First-principles data

DFT-HSE06 predicts that Fr2LaInI6 (space group Fm-3m) (remark: without LO-TO splitting) has an ω_max(Γ) of 129 cm⁻¹.
PET-MAD-S 1.6 (machine-learned potential) predicts that Si4GeC3 (space group P-43m) (-0.8% biaxial strain parallel to (001)) (remark: without LO-TO splitting) has an ω_max(Γ) of 713 cm⁻¹.
DFT-r2SCAN predicts that CdZn3S4 (space group R3m) (at 1.5 gigapascals) (remark: without LO-TO splitting) has an ω_max(Γ) of 353 cm⁻¹.
DFT-PBEsol predicts that AlB2-type HfB2 (space group P6/mmm) (+2.25% biaxial strain in the (10-10) plane, other dimensions held) (remark: without LO-TO splitting) has an ω_max(Γ) of 814 cm⁻¹.
DFT-PBEsol predicts that Ge3Si5 (space group R3m) (remark: without LO-TO splitting) has an ω_max(Γ) of 482 cm⁻¹.
PET-OMat-S (machine-learned potential) gives Na2InBiIBr5 (space group P1) (remark: without LO-TO splitting) an ω_max(Γ) of 148 cm⁻¹.
DFT-r2SCAN gives Sb2Ga2S5Se (space group C2) (remark: without LO-TO splitting) an ω_max(Γ) of 386 cm⁻¹.
DFT (LDA) gives RbAg3Te2 (space group P-3m1) (remark: doubtful: it relaxed to a cell whose proportions differ from the given one's by over 8%; without LO-TO splitting) an ω_max(Γ) of 249 cm⁻¹.